DFT results

a (110) BaTiO3/BaSnO3 perovskite SL (2 and 2 cation planes in turn, stress-free, space group Pma2) was studied in r²SCAN+rVV10 (remark: not checked against measurements), where its share of O in the valence band edge equals 0.99, its share of Ti in the conduction band edge equals 0.60, its share of Sn in the conduction band edge equals 0.20 and its share of O in the conduction band edge equals 0.19.
(Lu, H) co-doped anatase TiO2 (1 Lu_Ti + 1 H_i in 16 f.u.) (lowest-energy configuration found, zero stress, space group Pm) was studied in r²SCAN+rVV10 (remark: not checked against measurements; 4f levels left out), where its share of O in the valence band edge equals 0.96 and its share of Ti in the conduction band edge equals 0.97.
Within r²SCAN+rVV10, a (110) superlattice of perovskite CaTiO3 and CaZrO3 (1 and 1 cation planes in turn, stress-free, space group P21/c) (remark: not checked against measurements) is found to have a share of O in the valence band edge of 0.95, a share of Ti in the conduction band edge of 0.77 and a share of Zr in the conduction band edge of 0.15.
the 8-formula-unit perovskite SrZrO3 cell containing 1 Zn and 2 Nb in place of Zr atoms (most stable ordering identified (P-1), optimized at zero stress) was studied in r²SCAN+rVV10 (remark: not checked against measurements), where its share of O in the valence band edge equals 0.72, its share of Zn in the valence band edge equals 0.24, its share of Nb in the conduction band edge equals 0.56, its share of Zr in the conduction band edge equals 0.29 and its share of O in the conduction band edge equals 0.11.